Simulation summary

With DFT (r2SCAN), we obtain for lithium strontium ruthenium oxide (LiSr3RuO6) (R-3c) an electron mass (in the ab plane) of 6.0 m_e and an electron mass (along c) of 6.8 m_e.
Calculations on ScRhZn (Cmcm) with DFT (r2SCAN) yield a formation energy of -0.8 eV/atom.
With r²SCAN+rVV10, we obtain for ReOF4 (C2/c) a largest spin moment within a sphere of 0.34 μB and a best other order less best altermagnet of -0.1 meV per magnetic atom.
Calculations on cesium potassium manganese fluoride (Cs2KMnF6) (I4/mmm) with r²SCAN+U yield a bulk modulus of 39 GPa.